According to r2SCAN meta-GGA, Ca5TiN4F2 (Amm2) has a second-order elastic constant C$_{44}$ of 19.0 GPa, a second-order elastic constant C$_{55}$ of 23.5 GPa and a second-order elastic constant C$_{66}$ of 31.5 GPa.

At the r2SCAN+rVV10 and r2SCAN level, Mg$_{3}$Se$_{2}$S (No. 9) shows a second-order elastic constant C$_{44}$ of 15.8 GPa, a second-order elastic constant C$_{55}$ of 15.7 GPa, a second-order elastic constant C$_{66}$ of 21.6 GPa, a second-order elastic constant C$_{15}$ of 8.4 GPa, a second-order elastic constant C$_{25}$ of -8.2 GPa and a second-order elastic constant C$_{35}$ of 0.0 GPa.

At the r2SCAN meta-GGA level, CdAsP (I212121) shows a second-order elastic constant C$_{44}$ of 37.8 GPa, a second-order elastic constant C$_{55}$ of 40.4 GPa and a second-order elastic constant C$_{66}$ of 33.2 GPa.

According to r2SCAN meta-GGA, ZnAlBS$_{4}$ (No. 82) has a second-order elastic constant C$_{11}$ of 104 GPa, a second-order elastic constant C$_{12}$ of 36.4 GPa, a second-order elastic constant C$_{13}$ of 60.4 GPa, a second-order elastic constant C$_{33}$ of 98.2 GPa, a second-order elastic constant C$_{44}$ of 54.8 GPa and a second-order elastic constant C$_{66}$ of 40.5 GPa.